## NaNi<sub>2</sub>P<sub>3</sub>O<sub>10</sub> (P2<sub>1</sub>/m)
r2SCAN+U results
principal EFG component V<sub>zz</sub> at the Na site: 2.97 ×10²¹ V/m²
Na-site field-gradient asymmetry parameter: 0.48
magnitude of C<sub>Q</sub>(Na): 7.47 MHz
Na NQR frequency ν<sub>NQR</sub> (highest line): 3.88 MHz
principal EFG component V<sub>zz</sub> at the Ni site: -0.99 ×10²¹ V/m²
Ni-site field-gradient asymmetry parameter: 0.50

## RbTlCaI4 (I4mm)
r2SCAN+rVV10 results
principal EFG component V<sub>zz</sub> at the Ca site: -0.41 ×10²¹ V/m²
Ca-site field-gradient asymmetry parameter: 0.00
magnitude of C<sub>Q</sub>(Ca): 0.404 MHz
Ca NQR frequency ν<sub>NQR</sub> (highest line): 0.087 MHz

## VFe<sub>4</sub>Rh (F-43m)
DFT (r2SCAN) results
principal EFG component V<sub>zz</sub> at the V site: 0.00 ×10²¹ V/m²
principal EFG component V<sub>zz</sub> at the Fe site: -5.77 ×10²¹ V/m²
Fe-site field-gradient asymmetry parameter: 0.00
principal EFG component V<sub>zz</sub> at the Rh site: 0.00 ×10²¹ V/m²

## Tl<sub>2</sub>CuCl<sub>3</sub>F (Immm)
r2SCAN+U results
principal EFG component V<sub>zz</sub> at the F site: 17.4 ×10²¹ V/m²
F-site field-gradient asymmetry parameter: 0.14